Calculated properties

- tetragonal RbKTe (space group P4/nmm): HSE06+D3 calculated min. direct gap 2.81 eV, crystallographic density Dx 3.44 g/cm^3, formation energy with respect to competing phases 36 meV atom⁻¹
- AgSbS (space group Pnma): HSEsol calculated min. direct gap 0.78 eV, calculated energy gap including spin-orbit interaction 0.64 eV, crystallographic density Dx 5.53 g/cm^3, formation energy with respect to competing phases 36 meV atom⁻¹
- monoclinic KNaTiO3 (space group C2/c): HSE06 hybrid DFT calculated min. direct gap 5.51 eV, crystallographic density Dx 3.04 g/cm^3, formation energy with respect to competing phases -16 meV atom⁻¹
- Sc2MoO6 (space group P321): r²SCANh calculated min. direct gap 3.65 eV, calculated energy gap including spin-orbit interaction 3.51 eV, crystallographic density Dx 4.50 g/cm^3, formation energy with respect to competing phases 39 meV atom⁻¹
- CsLi2BS3 (space group Pnma): HSE06 hybrid DFT calculated min. direct gap 4.23 eV, calculated energy gap including spin-orbit interaction 4.14 eV
- NaTlS2 (space group R-3m): r²SCANh calculated min. direct gap 1.79 eV, calculated energy gap including spin-orbit interaction 1.61 eV, crystallographic density Dx 5.48 g/cm^3, formation energy with respect to competing phases 18 meV atom⁻¹
- monoclinic Sr7Mo4O19 (space group C2/m): r²SCANh calculated min. direct gap 3.32 eV, calculated energy gap including spin-orbit interaction 3.28 eV, crystallographic density Dx 5.52 g/cm^3, formation energy with respect to competing phases 14 meV atom⁻¹
- zincite (zinc monoxide): HSE06 hybrid DFT calculated min. direct gap 2.53 eV; vs measured: band gap 3.35 eV (300 K)
- CuBSeS (space group Cc): HSE06 hybrid DFT calculated min. direct gap 2.37 eV, calculated energy gap including spin-orbit interaction 2.36 eV
- rhombohedral Ca3GeN3 (space group R-3): HSE06 hybrid DFT calculated min. direct gap 1.67 eV
- monoclinic YBiO4 (space group P2_1/c): r²SCANh calculated min. direct gap 2.31 eV, calculated energy gap including spin-orbit interaction 2.28 eV, crystallographic density Dx 7.54 g/cm^3, formation energy with respect to competing phases -2 meV atom⁻¹
- monoclinic CdZn2Se3 (space group Cc): HSE06 hybrid DFT calculated min. direct gap 2.07 eV
- monoclinic Tl4As2S5 (space group Cm): HSE06 hybrid DFT calculated min. direct gap 1.91 eV
- monoclinic HgRuO4 (space group P2/c): HSE06 hybrid DFT calculated min. direct gap 1.28 eV
- Cu2ZnSiSe2S2 (space group C2): HSE06 hybrid DFT calculated min. direct gap 2.05 eV, calculated energy gap including spin-orbit interaction 2.02 eV, crystallographic density Dx 4.64 g/cm^3, formation energy with respect to competing phases 11 meV atom⁻¹
- tetragonal BaCdAsF (space group P4/nmm): HSE06 hybrid DFT calculated min. direct gap 1.66 eV, crystallographic density Dx 6.05 g/cm^3, formation energy with respect to competing phases -5 meV atom⁻¹